Computed values

## bare ruthenium(0001), MoCl5 adsorbed, 1.01 nm² supercell, gas pressure 10 Pa
transition-state theory on r2SCAN+rVV10 results
log10 of the equilibrium fractional coverage by the intact molecule, ignoring reactions (250 °C): 0.0

## amorphous SiO₂ with 4.1×10¹⁴ OH/cm², Mo(CO)6 adsorbed on a full inhibitor layer of acetic acid (bound by AcOH + OH* → C2H3O2* + H2O; 3.4 per nm²), 1.45 nm² supercell, gas pressure 10 Pa
transition-state theory on HSE06-D3(BJ)//r2SCAN+rVV10 results
remark: not checked against measurements; one patch of a glass that a learned potential made; the slab has a lower form; with estimated vibrations
log10 of the equilibrium fractional coverage by the intact molecule, ignoring reactions (250 °C): -6.3

## amorphous Si₃N₄ with 4.3 NH₂ and 4.3 NH per 100 Å² of surface, tetrakis(tert-butoxo)hafnium adsorbed, 2.33 nm² supercell, gas pressure 10 Pa
transition-state theory on r2SCAN+rVV10 results
remark: not checked against measurements; one patch of a glass that a learned potential made; the slab has a lower form
log10 of the equilibrium fractional coverage by the intact molecule, ignoring reactions (250 °C): -6.5

## bare Mo(110), HfCl4 adsorbed on a full inhibitor layer of butylphosphonic acid (bound by BuPO3H2 → PC4H10O3* + ½ H2; 5.9 per nm²), 1.54 nm² cell, gas at 10 Pa
transition-state theory on r2SCAN+rVV10 results
remark: not checked against measurements; with estimated vibrations
log10 of the equilibrium fractional coverage by the intact molecule, ignoring reactions (250 °C): -10.0

## bare copper(111), tricarbonyl(trimethylenemethane)ruthenium adsorbed on a full inhibitor layer of 1,3-dimethylimidazol-2-ylidene (bound by IMe → C5H7N2* + ½ H2; 3.4 per nm²), less one molecule per cell,, 1.48 nm² supercell, gas pressure 10 Pa
transition-state theory on r2SCAN+rVV10 results
remark: not checked against measurements; with estimated vibrations
log10 of the equilibrium fractional coverage by the intact molecule, ignoring reactions (250 °C): -8.9

## bare TiN(100), bis(cyclopentadienyl)dihydridomolybdenum adsorbed on a full inhibitor layer of butanethiol (bound by BuSH → C4H9S* + ½ H2; 5.6 per nm²), less one molecule per cell,, 1.78 nm² cell, gas at 10 Pa
transition-state theory on optB88-vdW//r2SCAN+rVV10 results
remark: not checked against measurements; the reference layer relaxed to a lower form; with estimated vibrations
log10 of the equilibrium fractional coverage by the intact molecule, ignoring reactions (250 °C): -7.5

## bare tungsten(110), AlCl3 adsorbed on a full inhibitor layer of butanethiol (bound by BuSH → C4H9* + S* + ½ H2; 2.7 per nm²), less one molecule per cell,, 1.48 nm² supercell, gas pressure 10 Pa
transition-state theory on optB88-vdW//r2SCAN+rVV10 results
remark: not checked against measurements; with estimated vibrations
log10 of the equilibrium fractional coverage by the intact molecule, ignoring reactions (250 °C): 0.0

## amorphous Al₂O₃ with 7.2×10¹⁴ OH/cm², butyl(dimethylamino)dimethylsilane adsorbed, 2.22 nm² supercell, gas pressure 10 Pa
transition-state theory on optB88-vdW//r2SCAN+rVV10 results
remark: not checked against measurements; one patch of a glass that a learned potential made; the slab has a lower form
log10 of the equilibrium fractional coverage by the intact molecule, ignoring reactions (250 °C): -2.9

## H-terminated Si(100)-(2×1), one H per surface dimer atom, bis(cyclopentadienyl)dihydridomolybdenum adsorbed, 1.18 nm² supercell, gas pressure 10 Pa
transition-state theory on optB88-vdW//r2SCAN+rVV10 results
remark: not checked against measurements
log10 of the equilibrium fractional coverage by the intact molecule, ignoring reactions (250 °C): -7.6

## native copper oxide modeled as Cu₂O(100) with 5.6 bridging OH nm⁻², tetrakis(tert-butoxo)hafnium adsorbed, 1.43 nm² supercell, gas pressure 10 Pa
transition-state theory on optB88-vdW//r2SCAN+rVV10 results
remark: not checked against measurements; crowded by its periodic images; includes a rearrangement of the surface
log10 of the equilibrium fractional coverage by the intact molecule, ignoring reactions (250 °C): -5.7

## amorphous TiO2 with 4.1 OH per nm², tetrakis(dimethylamido)hafnium adsorbed on a full inhibitor layer of butanethiol (bound by BuSH + OH* → C4H9S* + H2O; 2.7 per nm²), 1.46 nm² cell, gas at 10 Pa
transition-state theory on rev-vdW-DF2//r2SCAN+rVV10 results
remark: not checked against measurements; one patch of a glass that a learned potential made; with estimated vibrations
log10 of the equilibrium fractional coverage by the intact molecule, ignoring reactions (250 °C): -4.3

## amorphous Ta₂O₅ with 4.7×10¹⁴ OH/cm², bis(ethylcyclopentadienyl)ruthenium adsorbed on a full inhibitor layer of trimethoxy(propyl)silane (bound by Si(nPr)(OMe)3 + H* → SiC5H13O2* + CH4O; 1.6 per nm²), less one molecule per cell,, 1.27 nm² supercell, gas pressure 10 Pa
transition-state theory on optB88-vdW//r2SCAN+rVV10 results
remark: not checked against measurements; one patch of a glass that a learned potential made; the slab has a lower form; with estimated vibrations
log10 of the equilibrium fractional coverage by the intact molecule, ignoring reactions (250 °C): -2.3